First-principles data

[r2SCAN meta-GGA] MgScZrN₃ (space group P3₁12, #151): formation energy = -1.80 eV per atom
[r2SCAN+U] FeGa3O6 (space group Ia-3): formation energy = -2.00 eV per atom
[r2SCAN meta-GGA] V8C3O (space group P2): formation energy = -0.80 eV per atom
[r2SCAN meta-GGA] niobium iron antimonide (NbFeSb) (space group P6̄2m, #189): formation energy = 0.02 eV per atom
[r2SCAN+rVV10] Nb3AlSi2Sb3 (space group Pmmn): formation energy = -0.45 eV per atom
[r2SCAN+rVV10] K₃GeTe₃ (space group C2/c, #15): formation energy = -0.95 eV per atom
[r2SCAN+rVV10] Ta₃Ir₄Al₂Sb₃ (space group P4/mmm, #123): formation energy = -0.20 eV per atom
[r2SCAN+U] La₅Mo₂O₁₂ (space group C2, #5): formation energy = -3.28 eV per atom
[HSE06 hybrid DFT] SrLaMgSbO₆ (space group P2₁, #4): formation energy = -2.68 eV per atom
[r2SCAN meta-GGA] LaY35UMo5O72 (space group P1): formation energy = -3.58 eV per atom
[r2SCAN meta-GGA] Zr₁₆Au₁₇In₁₅ (space group I4̄3m, #217): formation energy = -0.58 eV per atom
[r2SCAN meta-GGA] Hf₆IrGa₂ (space group Cmcm, #63): formation energy = -0.45 eV per atom
[r2SCAN meta-GGA] Pb₂ZrO₆ (space group Pbcn, #60): formation energy = -1.87 eV per atom
[r2SCAN meta-GGA] Co₁₃Ir₂ (space group P1̄, #2): formation energy = 0.02 eV per atom
[r2SCAN meta-GGA] HfTa2C3 (space group P4/nmm): formation energy = -0.82 eV per atom
[r2SCAN meta-GGA] MgSc2SiO6 (space group P21/c): formation energy = -3.38 eV per atom
[r2SCAN meta-GGA] CsZr₄Ga₂Sn₂ (space group Cmmm, #65): formation energy = -0.53 eV per atom
[r2SCAN meta-GGA] Nb₃Ag (space group C2/m, #12): formation energy = 0.02 eV per atom
[r2SCAN+rVV10] ReTeS (space group F-43m): formation energy = -0.45 eV per atom
[r2SCAN meta-GGA] Ce4Os7 (space group P-3m1): formation energy = -0.07 eV per atom
[r2SCAN+rVV10] Na2Ba3HgPo2Te2 (space group R-3m): formation energy = -1.47 eV per atom
[HSE06 hybrid DFT] RbK₂Tl₂In₂I₇ (space group I4/mmm, #139): formation energy = -1.06 eV per atom
[r2SCAN meta-GGA] Li₁₃InNb₁₄O₂₈ (space group P3̄, #147): formation energy = -2.49 eV per atom
[r2SCAN meta-GGA] MgBe₂(PO₄)₂ (space group P3̄c1, #165): formation energy = -2.75 eV per atom
[HSE06 hybrid DFT] Zn₃WN₄ (space group I4̄2m, #121): formation energy = -0.28 eV per atom
[r2SCAN meta-GGA] Li2Pt2Ti2O9 (space group P-1): formation energy = -1.96 eV per atom
[r2SCAN+rVV10] LiCd2Zn2AlS6 (space group P21): formation energy = -1.08 eV per atom
[r2SCAN meta-GGA] Li₂₀Al₄H₇F₂₅ (space group R3, #146): formation energy = -2.70 eV per atom
[r2SCAN meta-GGA] Ta₄₈CrSi₁₅ (space group P1, #1): formation energy = -0.40 eV per atom
[r2SCAN+rVV10] MnTa3S6 (space group Cmc21): formation energy = -1.21 eV per atom
[r2SCAN+rVV10] K6CdAs2Se (space group R-3m): formation energy = -0.75 eV per atom
[r2SCAN+rVV10] niobium oxytrifluoride (NbOF₃) (space group Cmcm, #63): formation energy = -3.29 eV per atom